When In solute in N₃Nb₄ (space group I4/mmm, tetragonal) (rich limits set by the pure elements or spontaneous vacancies, ignoring other compounds) is calculated with optB86b-vdW on r2SCAN geometries (remark: the same calculation in r2SCAN missed its lab check; this route is in doubt), the activation energy for Nb-vacancy-mediated diffusion at equilibrium under Nb-rich conditions, referenced to the most stable site is 5.19 eV and the activation energy for Nb-vacancy-mediated diffusion at equilibrium under N-rich conditions, referenced to the most stable site is 3.17 eV. When Ge_Pb in galena (PbS) is calculated with HSE06, the nearest-neighbour Ge–S distance, charge state 0 is 2.46 Å and the Ge off-site displacement, q = 0 is 0.34 Å. When an O atom (bonded to 1 Ga and 2 Zn; to 1 Ga and 3 Zn without the defect; 1.45 Å from the defect) at interstitial H (charge -1; as a hydroxyl; nearest metals Zn at 2.2 Å, Zn at 2.4 Å, Zn at 2.5 Å, Zn at 2.6 Å and Zn at 2.7 Å) in amorphous GaZnO_x (Ga/Zn = 1/2) is calculated with r2SCAN (remark: not checked against measurements; a learned potential made the glass; metals trap two of the electrons, and in HSE06 such forms are almost never as stable as charge +1; includes a lasting rearrangement of the glass; without the cell's charged background, about 0.2 eV higher per unit of positive charge; with the core hole its sign may differ), the initial-state contribution to the O 1s binding energy shift from the average over O atoms in the defect-free film is -0.36 eV and the initial-state O 1s core-level binding energy shift relative to the same atom in the defect-free structure is -0.40 eV. When the oxidation of Si(OH)₃-GeH₃ (cluster model of SiGe) at the Si-Ge bond by CH₃CO₃H in the presence of HF in water (3 further explicit waters, etchant at 1 mol/L, its parts already together, multistep oxidation) is calculated with r2SCAN-D4/SMD//B3LYP-D4 (remark: this method missed its lab check), the ΔG(separated reactants → reactant complex) at 25 °C is 11.8 kJ/mol, the ΔG‡(TS1) vs. separated reactants (Si–O formation + H transfer, 25 °C) is 60.4 kJ/mol, the ΔG(INT) vs. separated reactants (adduct, 25 °C) is 47.6 kJ/mol, the ΔG(TS2) vs. separated reactants (Ge–O forming, Si–Ge and O–O breaking, 25 °C) is 44.6 kJ/mol and the Gibbs free energy of the product complex relative to the separated reactants at 25 °C is -466.8 kJ/mol.